First-principles data

low-density a-InGaZnO4 (ρ = 5.53 g/cm³), O atom (bonded to 1 In, 1 Ga and 1 Zn; 3.43 Å from the defect) at interstitial H (charge -1; as H on metal; nearest metals Zn at 1.7 Å, Zn at 1.7 Å, Ga at 3.3 Å, Zn at 3.5 Å and In at 3.7 Å) | DFT-r2SCAN (remark: such values missed their lab check; a learned potential made the glass; usually not the lowest form at this charge) | oxygen-17 quadrupolar coupling C_Q 4.79 MHz | asymmetry parameter of the nuclear quadrupole interaction 0.57